Calculations on interstitial N<sub>2</sub> in amorphous In-Ga-O (In:Ga = 3:1) with r2SCAN meta-GGA (remark: a learned potential made the glass; not checked against measurements; a lower hop is often missed; one hop doesn't show how mobile it is) yield a standard deviation over sites beside voids of the lowest single-hop barrier (charge 0, N2 moves to another place) of 1.03 eV.

Calculations on a surface W atom (bonded to 10 W, and to W and Cl of the adsorbate; 0.1 Å above the adsorbate-free surface's top heavy atom; one of 4 alike) beside the adsorbed product of the step WCl4* → WCl3* + Cl* (earlier: WCl5 dissociates at its bond to Cl) on W(110) (clean surface) (at a coverage of 0.88/nm²) with r2SCAN on r2SCAN+rVV10 geometries (remark: the product may have lower forms) yield a Bader charge of W (ground state) of 0.28 e, a Bader charge of W (with the core hole, counting its charge) of -0.32 e and a range of the initial-state W 4f7/2 shifts over the like atoms (highest less lowest) of 0.27 eV.

With RPBE//rev-vdW-DF2, we obtain for the reaction Rh(CH2CHCHCH2)(Cp)* → Rh(cyclo[CCHCHCHCH])(CH2CHCHCH2)* + H* on Rh(111) (remark: an adsorbate's ring lies on the surface, and has nearly left its metal) an activation barrier from the adsorbed reactant of 0.69 eV.

With HSE06 hybrid DFT, we obtain for magnesium on the indium site next to a phosphorus antisite on the indium site in ZB InP (charge 0, spin 1/2, about C1 symmetry, nucleus: P with 1 P at 2.27 Å and 3 In at 2.61 to 2.68 Å, 4.0 Å from the atom with the most spin) (remark: the isotropic part lacks core polarization) an isotropic ³¹P hyperfine coupling a of 78.4 MHz and an axial ³¹P hyperfine coupling b (A∥ = a + 2b) of 16.5 MHz.

Calculations on nitrogen on the oxygen site next to an oxygen vacancy in beta-Ga<sub>2</sub>O<sub>3</sub> (3-fold Ga-coordinated O site (mean distance 1.91 Å) and 4-fold Ga-coordinated O site (mean distance 2.01 Å), total magnetic moment 1 μB for q = 0 and 0 μB for q = -1, metastable configuration for q = -1) with HSE06 hybrid DFT (remark: one charge is never the lowest (negative U)) yield a mass-weighted displacement ΔQ between the charge states (0/-1) of 3.57 amu^½ Å and a largest displacement of an atom between the charge states (0/-1) of 0.33 Å.

Calculations on iron diffusing interstitially in hexagonal vanadium nitride VN [P-6m2, hexagonal] with r2SCAN meta-GGA yield a Bader charge of Fe (at the transition state) of 0.31 e, a magnetic moment of Fe (at the transition state) of 0.38 μB, a relaxation volume (at the transition state) of 17.7 Å³, a shortest Fe-N distance (at the transition state) of 1.73 Å and a shortest Fe-V distance (at the transition state) of 1.75 Å.

Calculations on iron on the gallium site in cubic gallium aluminum phosphide Ga<sub>3</sub>AlP<sub>4</sub> [P-43m, cubic] (alloy with ordered site occupancies) with HSE06 hybrid DFT (remark: this method missed its lab check on levels) yield a zero phonon line (electron capture at charge 0) of 1.52 eV, a relaxation energy (electron capture at charge 0) of 0.12 eV, an emission peak if radiative (electron capture at charge 0) of 1.41 eV and an emission width at 300 K (electron capture at charge 0) of 0.18 eV.

With r2SCAN+rVV10 on rev-vdW-DF2 geometries, we obtain for an ordered monolayer of the thiol C6HF5S (R-SH → RS* + ½ H2, R = pentafluorophenyl) on unmodified tantalum (110) (areal density 3.26 nm⁻², 2-molecule supercell) (remark: not checked against measurements) a work function of the uncoated surface of 5.02 eV.

Calculations on H_1 on monolayer MoTe<sub>2</sub> with rev-vdW-DF2 (remark: the same calculation in r2SCAN+rVV10 missed its lab check on barriers; the program warned about an electronic state) yield a hopping diffusion barrier in the easiest direction of 1.122 eV.

With HSE06 hybrid DFT, we obtain for oxygen on the arsenic site next to silicon on the gallium site in cubic GaAs (charge -1, spin 1/2, about Cs symmetry, nucleus: As with 4 Ga at 2.44 to 2.68 Å, 2.68 Å from the atom with the most spin, mean of 2 alike) (remark: this charge is never the stable one; the isotropic part lacks core polarization; in a test radical the isotropic part was over 25% off the all-electron value) a principal ⁷⁵As hyperfine value (smallest in size) of 285 MHz, a principal ⁷⁵As hyperfine value (middle in size) of 290 MHz and a principal ⁷⁵As hyperfine value (largest in size) of 321 MHz.

Calculations on Ca in solid solution in cubic ScAl intermetallic [Pm-3m, cubic] (chemical-potential range limited by precipitation of the pure elements or by vacancies forming spontaneously, without other compounds as competing phases) with RPBE on r2SCAN geometries (remark: the same calculation in r2SCAN missed its lab check; this route is in doubt) yield an equilibrium activation energy of diffusion by Sc vacancies, from its most stable site (Sc-rich) of 2.46 eV, an equilibrium activation energy of diffusion by Al vacancies, from its most stable site (Sc-rich) of 3.11 eV, an equilibrium activation energy of diffusion by Sc vacancies, from its most stable site (Al-rich) of 1.59 eV and an equilibrium activation energy of diffusion by Al vacancies, from its most stable site (Al-rich) of 5.70 eV.

Calculations on wurtzite ZnS containing 41.7 at.% calcium relative to total cations (stress-free, Zn<sub>28</sub>Ca<sub>20</sub>S<sub>48</sub> SQS supercell, one configuration) with r2SCAN meta-GGA (remark: not checked against measurements) yield a lattice constant a of 4.186 Å and a lattice constant c of 6.155 Å.

With HSE06 hybrid DFT, we obtain for beryllium on the cadmium site in cubic CdTe (Δμ<sub>i</sub> = 0 for all elements, relative to the elemental phases) (remark: not checked against measurements) a formation energy with Fermi level in mid gap of 0.43 eV, a most stable charge with Fermi level in mid gap of 0.00 e and a formation energy with Fermi level at valence band top (charge 0) of 0.43 eV.

Calculations on the splitting of surface-bound PH into adsorbed hydrogen and phosphorus atoms on Cu(111) with harmonic transition-state theory on optB88-vdW//rev-vdW-DF2 (remark: the same calculation in rev-vdW-DF2 missed its lab check on barriers) yield a log10 of the forward rate constant in s⁻¹ (200 °C) of 8.9, a log10 of the forward rate constant in s⁻¹ (300 °C) of 9.6, a log10 of the forward rate constant in s⁻¹ (400 °C) of 10.1 and a log10 of the backward rate constant in s⁻¹ (300 °C, per site at unit coverages) of 9.1.

Calculations on B-for-Ta substitution in amorphous Ta<sub>39</sub>Al<sub>14</sub>N<sub>47</sub> (arithmetic mean over sites) with r2SCAN meta-GGA (remark: not checked against measurements; a learned potential made the glass) yield a substitution energy (against bulk B and bulk Ta) of 1.75 eV.

Calculations on barium-doped ZrO<sub>2</sub> in the polar Pca2_1 phase, Ba on 6.25% of cation sites with compensating V_O on 3.12% of O sites (lattice-matched to the polar phase's (001) plane under 0% biaxial strain, own minimum-energy orientation, cation disorder from a single Zr<sub>30</sub>Ba<sub>2</sub>O<sub>62</sub> SQS) with HSE06 on r2SCAN+rVV10 geometries (remark: not checked against measurements) yield a computed band gap (counting any defect levels) of 5.21 eV.

Calculations on Al(CH3)2 adsorbed on Al/Ni-terminated NiAl(110) precovered with 3.2 PF3 per nm² (0.94 nm² cell) with rev-vdW-DF2 yield a shortest bond from adsorbate Al to surface Ni of 2.46 Å, a shortest bond from adsorbate Al to surface Al of 2.90 Å, a longest Al-C bond length within the adsorbate of 1.98 Å and a longest C-H bond length within the adsorbate of 1.10 Å.

Calculations on gaseous Se(OMe) (name: methoxoselenium) with binary-encounter-Bethe (BEB) theory on Hartree-Fock orbitals with an ωB97M-V threshold (remark: this method missed its lab check) yield a peak total electron-impact ionization cross section of 8.08 Å².

Calculations on cerium on the gallium site in rhombohedral zinc indium gallium oxide ZnInGaO<sub>4</sub> [R3m, rhombohedral] (ordered approximant, net defect charge +1 e, 1×10²⁶ defects/m³, e-ph scattering omitted) with PBEsol (partly with r2SCAN force constants) + T-matrix and Boltzmann transport (remark: the same calculation in r2SCAN missed its lab check on dopants that give free carriers; the defect's scattering is probably a little low; the real, disordered material conducts heat much less well) yield a mean phonon-defect scattering rate (0.5 THz) of 0.021 ns⁻¹, a mean phonon-defect scattering rate (1 THz) of 0.43 ns⁻¹, a mean phonon-defect scattering rate (1.5 THz) of 4.1 ns⁻¹, a mean phonon-defect scattering rate (2 THz) of 48 ns⁻¹, a mean phonon-defect scattering rate (3 THz) of 73 ns⁻¹ and a mean phonon-defect scattering rate (4 THz) of 40 ns⁻¹.

With DD-RSH-CAM, we obtain for Sr on B's site in zinc-blende BP [F-43m] (remark: not converged with the cell's size; this method missed its lab check) a transition level above valence band (+1/0) of 0.48 eV, a transition level below conduction band (+1/0) of 1.47 eV, a transition level above valence band (0/-1) of 1.07 eV and a transition level below conduction band (0/-1) of 0.89 eV.

Calculations on a metal-ferroelectric-metal stack of (111)-oriented Pca2_1 Hf<sub>0.5</sub>Zr<sub>0.5</sub>O<sub>2</sub> and Ir(111) electrodes at zero bias (6 cation planes thick, ordered alloy, fcc Ir strained to fit the film, abrupt single-domain model, polarization counted from cubic fluorite, with 1/2 N added for each outermost cation at its top interface, polarized toward the top interface, planes counted from the interface that the polarization points away from) with r2SCAN+rVV10 (remark: not checked against measurements) yield an out-of-plane polar cation-anion offset in cation plane 1 of 0.14 Å, an out-of-plane polar cation-anion offset in cation plane 2 of 0.19 Å, an out-of-plane polar cation-anion offset in cation plane 3 of 0.18 Å, an out-of-plane polar cation-anion offset in cation plane 4 of 0.18 Å, an out-of-plane polar cation-anion offset in cation plane 5 of 0.18 Å and an out-of-plane polar cation-anion offset in cation plane 6 of 0.23 Å.

With rev-vdW-DF2, we obtain for CH<sub>2</sub> on the (111) surface of iridium precovered with 7.8 chlorine atoms per nm² (1.03 nm² of surface per periodic cell) (remark: the layer rearranges into a higher form than its reference, and a lower one may exist; the search may have missed a lower arrangement of the layer) a shortest bond from adsorbate C to surface Ir of 2.03 Å and a C-H bond length within the adsorbate of 1.10 Å.

With LDA on r2SCAN+rVV10 geometries, we obtain for a wurtzite Al<sub>0.67</sub>Sc<sub>0.33</sub>N(0001) capacitor with short-circuited Ni(111) electrodes (8 cation layers thick, ordered alloy with minority cations in zigzag chains, fcc Ni strained to match the film, abrupt interfaces, single domain) (remark: the same calculation in HSE06 missed its lab check) an electron barrier (interface that the polarization points away from) of 1.26 eV, an electron barrier (interface that the polarization points toward) of 1.35 eV, a hole barrier (interface that the polarization points away from) of 1.50 eV and a hole barrier (interface that the polarization points toward) of 1.41 eV.

Calculations on a gain peak (mostly the O-H stretch of weakly hydrogen-bonded OH bonded to Hf and Si) in the infrared difference spectrum (after less before, reacting groups only, field normal to the surface, 20 cm-1 line width) of the step B-O-H* + Hf(NMe2)4 → B-O-Hf(NMe2)3* + HNMe2 (earlier: BCl3 binds at O-H and loses Cl as HCl, then H2O replaces the grafted group's Cl with OH, releasing HCl (twice)) on hydroxylated α-cristobalite SiO<sub>2</sub>(101) (single silanols, 4.9 OH/nm²) (cell covering 1.6 square nanometres) with r2SCAN+rVV10 (remark: not checked against measurements; the product may have lower forms) yield an infrared intensity gained (per cell, as that of one line of the same height) of 27 km/mol.